| Crystal | Space group | Case | Theory | Remark | Result |
|---|---|---|---|---|---|
| Y2CuGeBi | P63/mmc | Ta substituting for Y, 1 in 12 | r2SCAN+SOC | - | density of states within about 0.4 eV of the Fermi energy 0.335 states/eV per atom |
| Ir₂Cu₃Al₃ | P3m1 | - | vdW-DF-C09 | - | density of states within about 0.4 eV of the Fermi energy 0.364 states/eV per atom |
| Sr₅Ge₃ | I4/mcm | Si-for-Ge substitution (8-fold site), 1 out of 12 | rVV10 | - | density of states within about 0.4 eV of the Fermi energy 0.562 states/eV per atom |
| TaSnSe₂ | P6₃/mmc | neutral B interstitial, supercell size: 32 atoms | HSE06 | doubtful: the cells may differ in a second way, such as a distortion that only some of them made, so their differences needn't come from the stated change | density of states within about 0.4 eV of the Fermi energy 0.171 states/eV per atom |
| HfNi₂Si₂ | I4/mmm | Al-for-Ni substitution, 1 out of 10 | LDA | - | density of states within about 0.4 eV of the Fermi energy 0.437 states/eV per atom |
| SrMg₂ScAu₄ | R3̄m | neutral missing Sr atom, supercell size: 32 atoms | SCAN | - | density of states within about 0.4 eV of the Fermi energy 0.525 states/eV per atom |
| DyAgAu₄ | I4̄m2 | - | HSE06 | - | density of states within about 0.4 eV of the Fermi energy 0.693 states/eV per atom; degree of spin polarisation around E_F -44.96 %; largest atomic spin magnetic moment 4.421 μ_B |
| WPdNi₆ | P4/mmm | Co-for-Pd substitution, 1 out of 4 | r2SCAN | - | density of states within about 0.4 eV of the Fermi energy 0.863 states/eV per atom; degree of spin polarisation around E_F -26.29 %; total spin magnetic moment of the cell 5.294 μ_B; largest atomic spin magnetic moment 2.256 μ_B |
| Nb₂Pt | C2/m | - | optPBE-vdW | - | density of states within about 0.4 eV of the Fermi energy 0.797 states/eV per atom |
| β-molybdenum diboride | R3̄m | - | HSE06 | - | density of states within about 0.4 eV of the Fermi energy 0.245 states/eV per atom |
| Nb₃AlC | Cmcm | neutral missing C atom, supercell size: 30 atoms | HISS | - | density of states within about 0.4 eV of the Fermi energy 0.353 states/eV per atom |
| VCoSi | P6₃mc | - | GAM | - | density of states within about 0.4 eV of the Fermi energy 0.624 states/eV per atom |